DFT results

Calculations on Be-substituted rocksalt MgO (6 Be_Mg per 16-f.u. cell) (one quasi-random cell, stress-free, space group P1, pseudocubic axes a ≤ b ≤ c, single domain at 0 K and fixed strain) with DFT (LDA) (remark: not checked against measurements; the rock-salt cell is probably only metastable; the rock-salt cell is far from its ideal form; r2SCAN+rVV10 misses the rise in permittivity seen in real (Be,Mg)O films) yield a large-signal permittivity along b over ±1 MV/cm of 14.6, an electric-field-induced polarisation at 1 MV/cm along the stiffer of +b and −b of 1.19 μC/cm2, a stored energy density ∫E dP from 0 to 1 MV/cm along b, on the stiffer side of the P–E curve of 0.59 J/cm³, a P(1 MV/cm) − P(0) along the softer sense of b of 1.22 μC/cm2 and a b-axis energy storage density (ESD) at 1 MV/cm in the softer sense of 0.61 J/cm³. Calculations on diffusion of the interstitial O along the Σ5 (310)[001] symmetric tilt grain boundary in fluorite NiSi2 with RPBE (remark: not checked against measurements) yield a segregation energy relative to the same defect in bulk NiSi2 (negative = favourable) of -1.54 eV. With DD-r2SCAN + one-dimensional multiphonon theory with HSE06 coupling, we obtain for the H_{i}–V_{Ga} center in β-gallia (on the Ga site with 4 O neighbours at a mean 1.84 Å, net spin 2 μB at charge +2 and 1 μB at charge +1) (remark: the same atoms are lower as another defect; the carrier changes its orbital on the way; one vibration describes it poorly; the host also self-traps holes; from an extrapolated curve; the repulsion is overstated; such values missed their lab check badly, and real capture can be far faster) a direct non-radiative multiphonon capture cross-section for holes at 300 K, defect initially in charge state +1 of 1.8e-19 cm². With HSE06+D3(BJ)//r2SCAN+rVV10, we obtain for a 4-atom Nb cluster on α-cristobalite SiO2(101) with 2.4 OSiMe3 and 2.4 OH per nm² (lowest form found, unreacted with the surface) (remark: the same calculation in r2SCAN+rVV10 missed its lab check; may include a change of the surface itself; an atom lies within the surface; rests on an intact structure that is metastable against reacting with the surface) an Eb/n relative to isolated gas-phase atoms (positive = bound) of 3.48 eV and an E_2 + E_2 − EN (adsorbed clusters, N the total number of atoms) of 4.11 eV. With DFT (r2SCAN), we obtain for an O atom (bonded to 2 In and 2 Zn; 2.86 Å from the defect) at an O vacancy with one H 2.0 Å away (charge -1; as H on metal; the missing O was bonded to 1 In and 3 Zn; the metals nearest to the vacant site are In at 1.6 Å, Zn at 1.9 Å, Zn at 2.1 Å, Zn at 2.6 Å and Zn at 3.3 Å) in amorphous indium zinc oxide with an atomic In:Zn ratio of 1:1 (remark: such values missed their lab check; a learned potential made the glass; it may ionize in a larger cell; metals trap two of the electrons, and in HSE06 such forms are almost never as stable as charge +1) a ¹⁷O quadrupole coupling constant (C_Q) of 1.19 MHz and a quadrupolar asymmetry parameter ηQ of 0.56. With r2SCAN on HSE06 geometries, we obtain for Bi on Hf's site in monoclinic HfO2 (P21/c) (charge 0, spin 1/2, about C1 symmetry, nucleus: O with 3 Hf at 2.15 to 2.23 Å and 1 Bi at 2.29 Å, 2.29 Å from the atom with the most spin) (remark: this charge is never the stable one) a ¹⁷O quadrupolar coupling constant CQ of -1.76 MHz and a site spin magnetisation (Voronoi-cell integration) of 0.089 electrons. With HSE06 on r2SCAN geometries, we obtain for an In atom (bonded to 6 O; 3.03 Å from the defect) at interstitial H (charge -1; as a hydroxyl; nearest metals Zn at 2.6 Å, In at 2.6 Å, In at 2.9 Å, In at 2.9 Å and In at 3.0 Å) in amorphous phase of In-Ga-Zn-O with 2:1:2 cation stoichiometry (remark: such values missed their lab check, which had only other elements; a learned potential made the glass; it may ionize in a larger cell; metals trap two of the electrons, and in HSE06 such forms are almost never as stable as charge +1) a ¹¹⁵In NQCC (C_Q) of 218 MHz. Calculations on the Zr_{Al}–O_{N} center in 2H-aluminium nitride (charge 0, spin 1, about Cs symmetry) with r2SCAN on HSE06 geometries (remark: the ground state is unsure) yield a total net spin on aluminum atoms of 0.45 electrons, a total net spin on nitrogen atoms of 0.40 electrons, a total net spin on oxygen atoms of 0.12 electrons and a total net spin on zirconium atoms of 1.03 electrons.